First-principles data

HSE06 gives the H–Be complex (H_i–Be_C) in cubic C [Fd-3m] (lowest formation energy configuration for each q) a (0/−) charge transition level above the VBM of 0.78 eV, a ∂(ε(0/-1) − E_VBM)/∂P of -2 meV/GPa and a pressure coefficient of the energy separation from the (0/-1) level up to the CBM of 8 meV/GPa.
DD-r2SCAN gives C on O's site next to interstitial Cu in α-Al2O3 [R-3c] (in its lowest form at each charge) (remark: the spin is unsure; not checked against measurements) a (+/0) charge transition level above the VBM of 4.87 eV, a ∂(ε(+1/0) − E_VBM)/∂P of 5 meV/GPa and a pressure coefficient of the energy separation from the (+1/0) level up to the CBM of 45 meV/GPa.
DD-r2SCAN predicts that the vacancy–B complex (Vac_N–B_Si) in β-Si3N4 (at the N site with 3 Si neighbors (average distance 1.73 Å), spin moment 0 μB in the 0 charge state and 1 μB in the -1 charge state) (remark: one charge is never the lowest (negative U)) has a (0/−) charge transition level above the VBM of 5.38 eV and a (0/−) charge transition level below the CBM of 1.57 eV.
r2SCAN predicts that the Na–Hf complex (Na_i–Hf_Si) in α-quartz SiO2 (spin state with total moment 0 μB for defect charge +1 and 1 μB for defect charge 0) (remark: one charge is never the lowest (negative U); this method missed its lab check) has a (+/0) charge transition level above the VBM of 5.88 eV and a (+/0) charge transition level below the CBM of 0.72 eV.
r2SCAN with HSE06 band edges predicts that substitutional Ni on the Al site in cubic ordered Ga0.75Al0.25P [P-43m] (atomically ordered alloy) (remark: less sure for a partly filled d or f shell; this method missed its lab check) has a (0/−) charge transition level above the VBM of 0.90 eV, a (0/−) charge transition level below the CBM of 1.38 eV, a (−/2−) charge transition level above the VBM of 1.62 eV and a (−/2−) charge transition level below the CBM of 0.67 eV.
HSE06 predicts that Pd on Zn's site in MgZn3Se4 [P-43m] (an ordered alloy) (remark: less sure for a partly filled d or f shell; the host's gap may be too narrow) has a (+/0) charge transition level above the VBM of 0.42 eV, a (+/0) charge transition level below the CBM of 2.22 eV, a (0/−) charge transition level above the VBM of 1.40 eV and a (0/−) charge transition level below the CBM of 1.24 eV.
HISS gives the vacancy–B complex (Vac_Si–B_C) in 4H-SiC (at the h site of Si and the k site of C, spin moment 2 μB in charge state -1 and 1 μB in charge state -2) (remark: the same atoms are lower as another defect; this method missed its lab check) a (−/2−) charge transition level above the VBM of 2.76 eV and a (−/2−) charge transition level below the CBM of 0.93 eV.
HSE06 predicts that substitutional S on the O site in cubic La2O3 (remark: r2SCAN misplaces the host's 4f levels; the host's gap may be too narrow) has a (2+/0) charge transition level above the VBM of 1.79 eV, a (2+/0) charge transition level below the CBM of 3.16 eV, a (0/−) charge transition level above the VBM of 4.55 eV and a (0/−) charge transition level below the CBM of 0.40 eV.
r2SCAN with HSE06 band edges predicts that the Co interstitial in tetragonal Zn2SnO4 [P4122] (remark: a lower state may be missing; less sure for a partly filled d or f shell; the host's gap may be too narrow; the guest may have taken a host atom's site) has a (3+/2+) charge transition level above the VBM of 2.02 eV, a (3+/2+) charge transition level below the CBM of 1.25 eV, a (2+/+) charge transition level above the VBM of 3.15 eV and a (2+/+) charge transition level below the CBM of 0.12 eV.
HISS predicts that the Li–B complex (Li_Ga–B_Ga) in alpha-GaN (spin state with total moment 1 μB for defect charge -1 and 0 μB for defect charge -2) (remark: this method missed its lab check) has a (−/2−) charge transition level above the VBM of 1.84 eV and a (−/2−) charge transition level below the CBM of 2.22 eV.
HSE06 + a hydrogenic model with r2SCAN's band mass predicts that substitutional Br on the Se site in tetragonal ordered Mg0.5Zn0.5Se [P-4m2] (atomically ordered alloy) (remark: the host's gap may be too narrow; this method missed its lab check) has a (+/0) charge transition level above the VBM of 2.90 eV and a (+/0) charge transition level below the CBM of 0.04 eV.
DD-RSH-CAM gives N on O's site in rhombohedral YOF [R-3m] (remark: an unsure finite-size correction; the carriers may be the host's own; a charge may not be stable; the host's gap may be too wide; this method missed its lab check) a (5+/4+) charge transition level above the VBM of 1.33 eV and a (5+/4+) charge transition level below the CBM of 7.20 eV.
DD-r2SCAN gives the N interstitial in monoclinic ZrO2 [P21/c] (spin state with total moment 1 μB for defect charge +4 and 0 μB for defect charge +3, metastable form of the defect at charge +3) (remark: one charge is never the lowest (negative U)) a (4+/3+) charge transition level above the VBM of 1.17 eV and a (4+/3+) charge transition level below the CBM of 4.84 eV.
r2SCAN with HSE06 band edges gives the Cl interstitial in MgAl2O4 spinel [Fd-3m] (remark: a lower state may be missing; not converged with the cell's size; the host's gap may be too narrow; the guest may have taken a host atom's site) a (+/0) charge transition level above the VBM of 3.49 eV and a (+/0) charge transition level below the CBM of 3.69 eV.
r2SCAN gives an extra W atom in amorphous Ta3N5 (mean over cells' lowest sites) (remark: not checked against measurements; a learned potential made the glass; charge or spin leaves the guest in some cells; an electronic state is unsure) a (4+/2+) charge transition level above the VBM of 1.27 eV.
r2SCAN gives an extra Co atom in amorphous Nb2O5 (mean over cells' lowest sites) (remark: not checked against measurements; a learned potential made the glass) a (3+/2+) charge transition level above the VBM of 1.28 eV.
HISS gives the vacancy–Ca complex (Vac_O–Ca_Hf) in m-HfO2 (O sublattice position coordinated by 3 Hf atoms, mean separation 2.08 Å, total spin magnetization 0 μB (charge state +2), 1 μB (charge state +1), metastable state of the +1 defect) (remark: one charge is never the lowest (negative U); this method missed its lab check) a (2+/+) charge transition level above the VBM of 4.52 eV and a (2+/+) charge transition level below the CBM of 2.05 eV.
DD-r2SCAN gives the H–N complex (H_i–N_O) in monoclinic Ga2O3 (O sublattice position coordinated by 3 Ga atoms, mean separation 1.87 Å, total spin magnetization 1 μB (charge state +1), 0 μB (charge state 0), metastable state of the +1 defect) (remark: one charge is never the lowest (negative U)) a (+/0) charge transition level above the VBM of 1.12 eV and a (+/0) charge transition level below the CBM of 4.43 eV.
r2SCAN predicts that Mg on Ga's site next to interstitial H in zinc-blende GaAs [F-43m] (in its lowest form at each charge) (remark: the pair may not be bound; one charge would lose its carrier to a band) has a (0/2−) charge transition level above the VBM of 1.05 eV, a ∂(ε(0/-2) − E_VBM)/∂P of -18 meV/GPa and a pressure coefficient of the energy separation from the (0/-2) level up to the CBM of 129 meV/GPa.
HSE06 predicts that the N–Ga complex (N_i–Ga_Al) in w-AlN (lowest formation energy configuration for each q) (remark: not checked against measurements) has a (3+/2+) charge transition level above the VBM of 0.22 eV, a ∂(ε(+3/+2) − E_VBM)/∂P of -14 meV/GPa and a pressure coefficient of the energy separation from the (+3/+2) level up to the CBM of 58 meV/GPa.
r2SCAN+rVV10 + spin-orbit coupling predicts that Co on Mo's site beside a vacancy of Se in free-standing monolayer 2H-MoSe2 (remark: such values missed their lab check) has a (+/0) charge transition level above the VBM of 0.13 eV, a (+/0) charge transition level below the CBM of 1.34 eV, a position of the +1/0 defect transition level relative to E_vac of -5.35 eV, a (0/−) charge transition level above the VBM of 0.96 eV, a (0/−) charge transition level below the CBM of 0.50 eV and a position of the 0/-1 defect transition level relative to E_vac of -4.52 eV.
HSE06 predicts that Si on Y's site in cubic Y2O3 [Ia-3] (on the Y site with 6 O neighbours at a mean 2.28 Å, net spin 1 μB at charge 0 and 0 μB at charge -1, in a metastable form at charge -1) (remark: one charge is never the lowest (negative U); the host itself traps this carrier about as well) has a (0/−) charge transition level above the VBM of 5.58 eV and a (0/−) charge transition level below the CBM of 0.08 eV.
r2SCAN predicts that substitutional Fe on the Si site in zinc-blende Si0.5Ge0.5 (chemically ordered alloy, most stable configuration at every charge state) (remark: one charge would lose its carrier to a band; not checked against measurements) has a (−/2−) charge transition level above the VBM of 0.87 eV, a ∂(ε(-1/-2) − E_VBM)/∂P of 0 meV/GPa and a pressure coefficient of the energy separation from the (-1/-2) level up to the CBM of -17 meV/GPa.
r2SCAN+rVV10 on r2SCAN geometries gives an added germanium atom in amorphous SiOₓ at x = 1.5 (most stable site in each amorphous cell, cell-averaged) (remark: not checked against measurements; the glass is a bond-switching model; charge or spin leaves the guest in some cells; inside a band) a (2+/+) charge transition level above the VBM of -0.42 eV.